{"compound": "monoclinic AlBrO", "space_group": "No. 14", "method": "r2SCAN+rVV10", "magnetic moment [μB/atom]": 0.00}
{"compound": "rhombohedral AgBr6HfIn", "space_group": "No. 146", "method": "vdW-DF-cx", "magnetic moment [μB/atom]": 0.00}
{"compound": "BaAg2S2", "space_group": "I41/amd", "method": "DFT (r2SCAN)", "magnetic moment [μB/atom]": 0.00}
{"compound": "orthorhombic ClGaTe", "space_group": "No. 36", "method": "r2SCAN+rVV10", "magnetic moment [μB/atom]": 0.00}
{"compound": "monoclinic B2O6RbV", "space_group": "No. 14", "method": "DFT (r2SCAN)", "magnetic moment [μB/atom]": 0.00}
{"compound": "cubic Cl6Cs2CuMo", "space_group": "No. 225", "method": "hybrid DFT (HSE06)", "magnetic moment [μB/atom]": 0.00}
{"compound": "tetragonal In4O4Si", "space_group": "No. 88", "method": "DFT (r2SCAN)", "magnetic moment [μB/atom]": 0.00}
{"compound": "monoclinic BaC2N2S2", "space_group": "No. 12", "method": "DFT (r2SCAN)", "magnetic moment [μB/atom]": 0.00}
{"compound": "cubic OSc", "space_group": "No. 221", "method": "DFT (r2SCAN)", "magnetic moment [μB/atom]": 0.16}
{"compound": "tetragonal Al2SrTe4", "space_group": "No. 97", "method": "r2SCAN+rVV10", "magnetic moment [μB/atom]": 0.00}
{"compound": "monoclinic O13P2Te4", "space_group": "No. 14", "method": "r2SCAN+D4", "magnetic moment [μB/atom]": 0.00}
{"compound": "Na6SnSb", "space_group": "P3m1", "method": "DFT (r2SCAN)", "remark": "the magnetic order is undecided", "magnetic moment [μB/atom]": 0.02}